Simulation summary

Within WC, Mg3CdZn2O6 (P3m1, trigonal) is found to have a harmonic average of the effective mass of holes over crystal directions of 0.822 m0.

GaSc2In3N6 (P3m1, trigonal) was studied in r2SCAN+rVV10 (remark: doubtful), where its harmonic average of the effective mass of holes over crystal directions equals 0.496 m0.

Within r2SCAN, SrCa2PbTe2Se2 (P2/m) (remark: doubtful) is found to have a harmonic average of the effective mass of holes over crystal directions of 0.560 m0.

SrCaAl2Si2O8F2 (C2, monoclinic) was studied in LDA, where its harmonic average of the effective mass of holes over crystal directions equals 3.047 m0.

Within r2SCAN+rVV10, TeAsCl (P63mc, hexagonal) is found to have a harmonic average of the effective mass of holes over crystal directions of 0.806 m0.

AuCoS2 (R-3m, rhombohedral) was studied in r2SCAN, where its harmonic average of the effective mass of holes over crystal directions equals 0.790 m0, its GH equals 48.54 GPa, its VRH Young's modulus equals 127.9 GPa, its c11 equals 173.3 GPa and its c12 equals 56.48 GPa.

Within mBEEF, RbScGeBr6 (P312) is found to have a harmonic average of the effective mass of holes over crystal directions of 4.136 m0.

Within r2SCAN, SrCaMgS3 (C2/c, monoclinic) is found to have a harmonic average of the effective mass of holes over crystal directions of 0.566 m0.